Computed values

Q: What does HSE give for FO₃ScTe (Pnna)?
A: The computed VBM–CBM gap is 4.59 eV.

Task: estimate the r²SCAN result for YNiRu2C (P4/mmm).
Answer: average Bader volume per Y atom 13.0 Å3, average Bader volume per Ni atom 12.4 Å3, average Bader volume per Ru atom 17.0 Å3 and average Bader volume per C atom 8.5 Å3

Q: What does r²SCAN give for Ca₂Pt₉Sr (R3̄m)?
A: The D(EF) with spin-orbit interaction is 0.52 per eV per atom.

Q: What does r²SCAN give for K3Na2InO4 (P21/c)?
A: The electron band mass is 0.42 m_e.

Task: estimate the r2SCAN+rVV10 result for BeRbSe₃Ti (P2₁/m).
Answer: formation energy per atom -1.27 eV/atom

Q: What does r²SCAN give for AlAu₆Mn (I4/mmm)?
A: The L* value is 81, the CIE a* is 1, the b* coordinate in CIELAB colour space is 7 and the chroma C* is 7.

Task: estimate the r²SCAN result for Co₂Ga₄La₃ (C2/m).
Answer: shortest Co–Ga distance 2.42 Å, shortest La–Co distance 2.99 Å and shortest La–Ga distance 3.18 Å

Q: What does HSE give for BrH₅Sr₃ (Cmcm)?
A: The computed minimum direct energy gap is 3.60 eV and the computed band gap with SOC is 3.37 eV.

Task: estimate the r²SCAN result for Hf₂MgRh₄Zr (R3̄m).
Answer: absorption cross section per unit volume of a small sphere in water from 400 to 700 nm 14 μm²/μm³ and absorption cross section per unit volume of a small sphere in water from 700 to 1350 nm 9.1 μm²/μm³

Task: estimate the r2SCAN+rVV10 result for C₁₀H₁₂O₄ (P2₁).
Answer: average partial charge on carbon by Bader partitioning 0.40 e, average partial charge on hydrogen by Bader partitioning 0.06 e and average partial charge on oxygen by Bader partitioning -1.17 e

Task: estimate the r2SCAN+U shifted to the HSE06 gap result for LiCaUF8 (I-4).
Answer: RI (long-wavelength limit) 1.56, electronic dielectric constant 2.43, refractive index at 589 nm 1.58, long-wavelength Δn 0.044, Δn at 589 nm 0.048 and Abbe coefficient 43

Q: What does r²SCAN give for Li3PaPu2Se6 (C2/m)?
A: The average Bader volume per Li atom is 4.2 Å3, the average Bader volume per Pa atom is 21.4 Å3, the average Bader volume per Pu atom is 22.1 Å3 and the average Bader volume per Se atom is 36.1 Å3.

Task: estimate the r²SCAN result for AuCd₂Li₂ (C2/m).
Answer: DOS at the Fermi level 0.29 per eV per atom

Q: What does r2SCAN+rVV10 give for C₁₇H₁₄BFN₂O₂ (P2₁)?
A: The shortest H–N distance is 1.01 Å, the shortest C–H distance is 1.08 Å, the shortest C–O distance is 1.31 Å, the shortest C–N distance is 1.35 Å, the shortest C–C distance is 1.39 Å and the shortest B–F distance is 1.41 Å.

Q: What does r2SCAN+rVV10 give for Cu₂PuS₃ (P2₁/m)?
A: The DOS at the Fermi level is 0.31 per eV per atom.

Q: What does r²SCAN give for Al₂HfIr₂Mn₂Ta (P4̄m2)?
A: The D(EF) with spin-orbit interaction is 0.54 per eV per atom and the spin-orbit-corrected cohesive energy E_coh is 5.62 eV/atom.

Task: estimate the r2SCAN+U result for O₈S₂TlV (P3̄).
Answer: site-resolved magnetic moment (V) 1.58 μ_B

Q: What does r²SCAN give for Bi₄Pd₁₅V (P4/mmm)?
A: The computed VBM–CBM gap is 0.00 eV.

Q: What does r²SCAN give for CrNiPtRh (Pmmm)?
A: The formation energy per atom is -0.20 eV/atom.

Task: estimate the r²SCAN result for CFe₂GaY (Cmcm).
Answer: formation energy per atom -0.30 eV/atom

Task: estimate the r²SCAN result for MgAgInGa (R3m).
Answer: L* value 86, CIE a* -1, b* coordinate in CIELAB colour space -1 and chroma C* 1

Task: estimate the r²SCAN result for Cr₂GaPt₉ (P4/mmm).
Answer: DOS at the Fermi level 1.05 per eV per atom

Q: What does r2SCAN+rVV10 give for Sb2AsSe (Cm)?
A: The stiffness coefficient c44 is 43.4 GPa, the stiffness coefficient c55 is 7.6 GPa, the stiffness coefficient c66 is 8.6 GPa, the stiffness coefficient c15 is 10.9 GPa, the stiffness coefficient c25 is -4.1 GPa and the stiffness coefficient c35 is -4.0 GPa.

Task: estimate the r²SCAN result for AlSi₃Sr₂Zn₄ (P4̄m2).
Answer: absorption cross section per unit volume of a small sphere in water from 400 to 700 nm 9.5 μm²/μm³ and absorption cross section per unit volume of a small sphere in water from 700 to 1350 nm 7.6 μm²/μm³